DFT results

Within DFT (PBEsol), CdSb2 (space group Pna21) is found to have a ΔHf of 0.04 eV per atom.